Calculated properties

[r²SCAN] RbBiSTe in R3m, no. 160: lowest optical phonon at the zone centre (negative if imaginary) = 47.26 cm⁻¹
[r²SCAN] Ca2H2O2ClBr in P3m1, no. 156: volume = 16.6 Å³/atom
[AM05] Cs2AuAs (cesium gold arsenide) in Cmcm, no. 63, +1.5% biaxial strain in the (001) plane, other dimensions held: energy relative to the unstrained cell = 1.849 meV/atom, mean in-plane stress, positive in tension = 0.559 GPa
[PET-MAD-S 1.6 (machine-learned potential)] Cs2CaI4 (cesium calcium iodide) in I4/mmm, no. 139, +1.6% biaxial strain in the (001) plane, other dimensions held: energy relative to the unstrained cell = 2.352 meV/atom, mean in-plane stress, positive in tension = 0.434 GPa
[r²SCAN] PbSn4SeTe4 in I4mm, no. 107, +1% biaxial strain in the (100) plane: lattice constant c = 32.38 Å, density = 6.430 g/cm³, mean distance to the nearest neighbour = 2.976 Å, shortest distance from Te to its first shell of neighbours = 2.990 Å, longest distance from Te to its first shell of neighbours = 3.647 Å, strain normal to the (100) plane = -0.594 %
[HSE] BaCdAsH in P4/nmm, no. 129, on the lattice of BaMgAsH: computed band gap = 1.55 eV
[MS2] In3NAsSb in P3m1, no. 156, +1% uniaxial strain along [1-100]: density of states within about 0.2 eV of the Fermi level = 0.165 states/eV per atom
[r²SCAN] ordered InAs0.25P0.75 in Pm-3m, no. 221: density = 6.106 g/cm³, mean distance to the nearest neighbour = 2.773 Å, lattice constant a = 5.545 Å, mean distance from P to its 6 nearest neighbours = 2.773 Å, mean distance from As to its 6 nearest neighbours = 2.773 Å
[GGA-PBEsol] ordered Sr2Cd0.5Hg0.5As2 in Cm, no. 8, +1% biaxial strain in the (001) plane, other dimensions held (remark: without LO-TO splitting): highest zone-center phonon = 174 cm-1
[HSE] ordered La3GeSe0.5S1.5 in C2, no. 5: density of states within about 0.4 eV of the Fermi level = 0.279 states/eV per atom, energy of mixing from La3GeSe2 and La3GeS2 in the Immm structure = 2.841 meV/atom
[HISS] AgMn2InTe4 (silver manganese indium telluride) in I-42m, no. 121: magnetic moment = 0.00 μB/atom
[r²SCAN+SOC] BaSr4N2S2 in C2/m, no. 12: electron effective mass = 0.34 m_e
[AM05] Zn2SnTe2Se2 in P2, no. 3: highest zone-centre vibration of the computed cell = 222.7 cm⁻¹, energy of mixing from Zn2SnSe4 and Zn2SnTe4 in the P-42m structure = 14.47 meV/atom
[HSEsol] La-Ni-Cu compound LaNiCu2 in R3m, no. 160: volume = 17.6 Å³/atom
[PET-MAD-S 1.6 (machine-learned potential)] K-Cd-Sn-Bi compound K2CdSnBi2 in P3m1, no. 156, on the lattice of K2PbSnBi2 (remark: without LO-TO splitting): highest zone-center phonon = 162 cm-1
[AM05] In5AlNP5 in Cm (remark: doubtful: it includes the strain energy of another functional's geometry): formation energy = -0.18 eV/atom
[MACE-MPA-0 (machine-learned potential)] Pd-Co-In compound PdCoIn2 in Fm-3m, no. 225: bulk modulus = 128 GPa
[SOGGA] ZrPtIn in P-62m: formation energy = -0.83 eV/atom
[r²SCAN] ordered Mg0.125Cd0.5Hg0.375Te in P3m1, no. 156: volume = 35.2 Å³/atom
[GGA-PBEsol] Ga7PAs6 in I-4m2, no. 119, on the lattice of Ga7PSb6: computed band gap = 0.00 eV
[HSE] Y3ZnHgIn in I4/mmm: formation energy = -0.54 eV/atom
[r²SCAN] NbVO5 (niobium vanadium oxide) in Ama2, no. 40: computed smallest direct gap = 2.486 eV
[GGA-PBEsol] Au6MgAl in Fm-3m: bulk modulus = 149 GPa
[PET-OMat-S (machine-learned potential)] PbGe5Si2 in P3m1, no. 156: bulk modulus = 53 GPa